First-principles data

Task: estimate the r2SCAN+rVV10 result for Ca2ZrTiO6 (#123).
Answer: arithmetic mean of the Voigt and Reuss shear moduli 102.2 GPa, Young's modulus (Voigt–Reuss–Hill average) 258.6 GPa, c11 315.9 GPa, c12 148.7 GPa and c13 89.24 GPa

Q: What does PBE+D3(BJ) give for InTe (#194)?
A: The arithmetic mean of the Voigt and Reuss shear moduli is 12.79 GPa, the Young's modulus (Voigt–Reuss–Hill average) is 32.33 GPa, the c11 is 49.99 GPa, the c12 is 16.28 GPa and the c13 is 10.64 GPa.

Task: estimate the DFT (PBEsol) result for CdO (#225).
Answer: arithmetic mean of the Voigt and Reuss shear moduli 48.34 GPa, Young's modulus (Voigt–Reuss–Hill average) 130.6 GPa, c11 214.9 GPa, c12 111.6 GPa, c44 46.25 GPa and Poisson's ratio νH in the Hill approximation 0.351

Task: estimate the PET-OMat-S (machine-learned potential) result for TaTiSi (P3212).
Answer: arithmetic mean of the Voigt and Reuss shear moduli 84.42 GPa, Young's modulus (Voigt–Reuss–Hill average) 216.4 GPa, c11 280.6 GPa, c12 96.79 GPa, c13 103.6 GPa and c33 320.0 GPa